harmonic transition-state theory on optB88-vdW//rev-vdW-DF2 predicts that Si2Cl6(a) → SiCl2SiCl3(a) + Cl(a) on Si-terminated CoSi2(111) predosed to a coverage of 2.7 Co atoms/nm² (1.12 nm² cell) (remark: the same calculation in rev-vdW-DF2 missed its lab check on clean surfaces' barriers; DFT didn't follow the whole path; the saddle is mainly another motion than the bond's breaking) has a log10 k_fwd (s⁻¹) at 200 °C of 11.6, a log10 k_fwd (s⁻¹) at 300 °C of 11.7, a log10 k_fwd (s⁻¹) at 400 °C of 11.8 and a log10 of the reaction probability per incident gas molecule at 300 °C of 0.0.
ωB97M-V//ωB97X-D3(BJ) gives the abstraction reaction IrF6 + SiCl3 → IrF5 + SiCl3F in the gas phase (remark: this method missed its lab check on transition metals' reaction enthalpies; a ground state's spin is unsure; strong spin-orbit coupling is left out) an enthalpy of reaction at 298 K of -345.1 kJ/mol, a Gibbs free energy of reaction at 100 °C and 1 bar of -354.6 kJ/mol, a Gibbs free energy of reaction at 200 °C and 1 bar of -356.8 kJ/mol, a Gibbs free energy of reaction at 300 °C and 1 bar of -358.9 kJ/mol and a Gibbs free energy of reaction at 400 °C and 1 bar of -361.0 kJ/mol.
PBEsol predicts that t-phase HfO2 (P42/nmc) with 6.25% Al (cation-site basis) and 1.56% compensating O vacancies (O-site basis) (clamped to the polar phase's (001) plane at +1% biaxial strain, in its own lowest orientation, one quasi-random Hf30Al2O63 cell) (remark: not checked against measurements; the tetragonal cell is distorted, and is tetragonal only on average) has a tr(ε∞)/3 of 4.99.
transition-state theory on ωB97M-V//r2SCAN+rVV10 predicts that H2 adsorbed on a-SiO2 with chemisorbed Ru(CO)3(tmm·H) (OH: 4.1 nm⁻², bound through O, formed from Ru(tmm)(CO)3 + O-H*) (1.45 nm² cell, gas at 10 Pa) (remark: not checked against measurements; one patch of a glass that a learned potential made; the slab has a lower form) has a lg θeq for molecular adsorption at 250 °C, with no reactions considered of -7.9.
r2SCAN+rVV10 with HSE06 band edges gives Si on Te's site in 2H-MoTe2 (P63/mmc) (remark: a lower state may be missing) a lowest stable defect charge state of -1 e.
PBEsol on r2SCAN+rVV10 geometries gives a free-standing (001) film of 2 cation layers cut from polar orthorhombic (Pca21) HfO2 (polar axis c, with 1 × (OH⁻ added on the positive face and H⁺ added on the negative face) per 26 Å² cell) (remark: not checked against measurements; rough, as the bare film leaves this phase) a total-energy change per pair of compensating surface charges, relative to the bare film, with H2O consumed (negative if favored) of -0.742 eV.
harmonic transition-state theory on r2SCAN+rVV10//rev-vdW-DF2 predicts that the reaction Mo(N(CH3)2)2* + H* → Mo(N(CH3)2)* + HN(CH3)2* on Mo(321) (remark: the same calculation in rev-vdW-DF2 missed its lab check on barriers; the saddle is only one stage's, and another may be higher; DFT didn't follow the whole path) has a log10(kf/s⁻¹) at 200 °C, per site at unit coverages of -5.9, a log10(kf/s⁻¹) at 300 °C, per site at unit coverages of -2.5, a log10(kf/s⁻¹) at 400 °C, per site at unit coverages of -0.2 and a log10 of the reverse rate constant in s⁻¹ at 300 °C, per site at unit coverages of 5.8.
LDA gives perovskite CaTiO3 with 3 Sn for Ti in 8 formula units (one quasi-random cell, stress-free, space group P1, pseudocubic axes a ≤ b ≤ c, single domain at 0 K and fixed strain) (remark: the same calculation in r2SCAN+rVV10 missed its lab check; seems to include a switch that may be irreversible; the cell is polar, so this may be a frozen ferroelectric's response; r2SCAN+rVV10 overestimates undoped CaTiO3's permittivity) a dielectric constant along b between fields of ±1 MV/cm of 106, a P_ind along b (E = 1 MV/cm, stiffer sense) of 6.50 μC cm⁻², an energy stored per unit volume in a 1 MV/cm field along the stiffer of the ±b directions of 2.78 J/cm³, a field-induced polarization at 1 MV/cm along b in the softer sense of 12.02 μC cm⁻² and a stored energy density ∫E dP from 0 to 1 MV/cm along b, on the softer side of the P–E curve of 3.56 J/cm³.
PBEsol gives the band of the Si-H stretch of SiH bonded to three Si (one mode per cell) at the reacting site after the step SiH4(g) → SiH3* + H* (at two neighbouring top atoms (bare Si and bare Si)) on otherwise H-terminated Si(111) (1.2 nm² cell) (remark: not checked against measurements; the product may have lower forms) an IR band intensity per simulation cell (electric field along the surface normal) of 8.5 km/mol.
RPBE predicts that H2 adsorbed on the clean Rh(111) surface (coverage 1.01 per nm², reacted: split into 2 × H (on Rh), 1 H-H bond opened) (remark: the same calculation in r2SCAN+rVV10 missed its lab check; other products may be lower) has a reactive adsorption energy relative to the gas-phase molecule (negative = exothermic) of -0.76 eV.
CCSD(T)//ωB97X-D3(BJ) gives the capture of a free electron by vapor-phase W(OH)2 with dissociation to W(OH)⁻ + OH (remark: not checked against measurements; a ground state's spin is unsure) a thermochemical threshold at 0 K of 4.44 eV.
PBEsol on r2SCAN+rVV10 geometries predicts that a slab model of the orthorhombic Pca21 Hf0.5Zr0.5O2 (111) surface (free-standing, 5 cation layers) (polar axis c, Hf and Zr in alternate planes, with 1 × (OH⁻ added on the positive face and H⁺ added on the negative face) per 45 Å² cell) (remark: not checked against measurements; sensitive to the arrangement of H) has a vacuum level of the positively polarized surface relative to the negatively polarized surface of 0.50 eV.
r2SCAN gives a Zn atom (bonded to 4 O; 3.89 Å from the defect) at interstitial H (charge +1; as a hydroxyl; nearest metals Ga at 2.2 Å, Zn at 2.4 Å, Zn at 2.5 Å, Zn at 2.6 Å and Ga at 2.7 Å) in amorphous Ga-Zn oxide (Ga:Zn = 1:1) (remark: not checked against measurements; a learned potential made the glass; without the cell's charged background, about 0.2 eV higher per unit of positive charge; with the core hole its sign may differ) an initial-state Zn 1s core-level binding energy shift relative to the Zn average in the defect-free film of -0.33 eV and a Zn 1s binding energy shift without final-state effects, relative to the same atom in the absence of the defect of -0.03 eV.
r2SCAN+rVV10 gives t-phase Hf0.5Zr0.5O2 (P42/nmc) with 6.25% Sr (cation-site basis) and 3.12% compensating O vacancies (O-site basis) (clamped to the polar phase's (001) plane at -2% biaxial strain, in its own lowest orientation, one quasi-random Hf15Zr15Sr2O62 cell) (remark: the tetragonal cell is distorted, and is tetragonal only on average) a mean Z* of Sr of 2.62 e, a mean Z* of Hf of 5.21 e, a mean Z* of Zr of 5.33 e and a mean Z* of O of -2.63 e.
PBE0-D3(BJ)//ωB97X-D3(BJ) gives the gas-phase ligand exchange SiH2Cl2 + Al(N(CH3)2)3 → SiHCl2N(CH3)2 + AlH(N(CH3)2)2 (remark: not checked against measurements; a lower saddle may exist) a ΔHTS (298 K, singlet, step 1 of 2, vs. separated reactants) of -17.0 kJ/mol.
RPBE//r2SCAN+rVV10 predicts that the reaction H* + H* → H2(g) (recombinative desorption) at facing atoms of two dimer rows (Si-H and Ge-H) on otherwise clean Si(001)-2×1 (2.36 nm² cell) (remark: not checked against measurements; a bare dimer is flat rather than buckled in some state; a state with two lone dangling bonds may have a lower, spin-polarized form; includes a rearrangement after desorption; its electronic state is in doubt) has an energy required to desorb the gaseous product of -0.83 eV.